Calculated properties

Task: estimate the DFT (r2SCAN) result for an In atom (bonded to 6 O; 2.59 Å from the defect) at an O vacancy (charge +2; the missing O was bonded to 2 In, 1 Ga and 1 Zn; nearest metals Zn at 2.2 Å, In at 2.5 Å, In at 2.6 Å, Ga at 3.0 Å and Ga at 3.3 Å) in InGaZnO4 (amorphous, low density, 5.53 g/cm³) (remark: such values missed their lab check, which had only other elements; a learned potential made the glass; includes a lasting rearrangement of the glass).
Answer: quadrupole coupling C_Q of ¹¹⁵In -255 MHz and field-gradient asymmetry η 0.79